amorphous Al₂O₃ with 7.2 OH groups/nm², Si atom (bonded to 2 Cl, and to O of the surface) of intact adsorbed SiCl2, coverage 0.90 per nm² by r2SCAN on r2SCAN+rVV10 geometries (remark: one small patch, and a learned potential made the glass; the surface is metastable, as it has a lower form; at best metastable, as a reacted form is lower; a bond of the surface opens) -> atoms-in-molecules (AIM) charge on Si in the ground state 1.58 e, atoms-in-molecules (AIM) charge on Si with the core vacancy present and its charge counted 1.55 e, gain in QTAIM electron population of the adsorbate due to the core hole (exaggerates the charge transfer) 0.29
amorphous Ta₂O₅ with 4.7 OH/nm², HfCl4 adsorbed on a full inhibitor layer of butanethiol (bound by BuSH + OH* → C4H9S* + H2O; 3.1 per nm²), 1.27 nm² cell, gas at 10 Pa by transition-state theory on ωB97M-V//r2SCAN+rVV10 (remark: not checked against measurements; one patch of a glass that a learned potential made; the slab has a lower form; with estimated vibrations) -> common logarithm of the fraction of sites occupied by the intact molecule at equilibrium at 250 °C, disregarding reactions 0.0
clean TiN (100) facet, reaction MoF6 → MoF5* + F* at a full inhibitor layer of aniline (bound by aniline → C6H6N* + ½ H2; 4.5 per nm²), 1.78 nm² cell, gas at 10 Pa by transition-state theory on r2SCAN+rVV10 (remark: not checked against measurements; from a constrained structure, not a true saddle; the rate leaves out the wait in a deeper state, so may be far too fast; the top may be a constrained point on the way into the layer; with estimated vibrations) -> base-10 logarithm of the reverse rate coefficient in s⁻¹ at 400 °C -7.1, log10 of the reactive sticking coefficient at 400 °C -6.9
surface reaction H₂O_ads + Cl_ads → HCl_ads + OH_ads on Si-terminated NiSi₂(111) by rev-vdW-DF2 -> TS O···H distance (bond cleavage) 1.36 Å, length of the forming H-Cl bond in the transition state 1.46 Å, imaginary frequency of the transition state (magnitude, rigid slab) 242 cm⁻¹, net charge on the adsorbate at the saddle point (Bader partitioning) -0.77 e, ZPVE correction to the forward barrier height -0.12 eV